DFT results

Formula & Symmetry & Functional & Remark & Result \\
\hline
RuFe2Al3 & P4/mmm & r2SCAN & doubtful: it relaxed to a cell whose proportions differ from the given one's by over 8% & net magnetic moment μ 0.67 μ_B/atom \\
Ti3Ni3PtP4 & Cm, no. 8 & GW (G0W0@r2SCAN) & - & theoretical minimum direct band gap 1.088 eV \\